{"compound": "Ba2 Mg1 Sr8", "space_group": "C2/m, #12", "system": "(100) surface plane, 8.3 Å thin film", "method": "HSE12s", "density of states within about 0.2 eV of the Fermi energy [states/eV per atom]": 1.304}
{"compound": "Nb5 S2", "space_group": "I4/mmm, #139", "system": "(110) surface plane, 9.5 Å thin film", "method": "BLYP", "density of states within about 0.2 eV of the Fermi energy [states/eV per atom]": 0.774}
{"compound": "Mn1 Ni2 Zn1", "space_group": "I4/mmm, #139", "system": "(100) surface plane, 3.7 Å thin film", "method": "GGA-PBEsol", "density of states within about 0.2 eV of the Fermi energy [states/eV per atom]": 0.654, "electron spin polarization in an energy window around E_F [%]": -16.58, "maximum local spin moment [μB]": 3.764}
{"compound": "Hf3Ru2Pd", "space_group": "P4/mmm", "system": "(110) surface, 9.0 Å film", "method": "r²SCAN", "density of states within about 0.2 eV of the Fermi energy [states/eV per atom]": 0.654}